Crystal & Symmetry & Case & Functional & Result \\
\hline
tetragonal Ta2PdSb3 & P-4m2, No. 115 & - & HISS & density of states N(E) averaged over approximately EF ± 0.4 eV 0.465 states/eV per atom \\
orthorhombic MgZrCo & Cmcm, No. 63 & under an applied pressure of 9 GPa & r²SCAN+rVV10 & density of states N(E) averaged over approximately EF ± 0.2 eV 0.642 states/eV per atom \\